{"compound": "one N atom replacing one O atom in a-InGaZnO4 cooled at a rate of 270 K ps⁻¹", "system": "on the O site with neighbors Zn (2.00 Å), Zn (2.00 Å), In (2.09 Å) and Ga (2.26 Å) in the pristine host", "method": "HSE06 (relaxed in HSE06)", "remark": "a learned potential made the glass; not checked against measurements, and a related check on crystals missed; one site in one model", "transition level below conduction band (0/-1) [eV]": 0.50, "transition level above valence band (0/-1) [eV]": 1.86}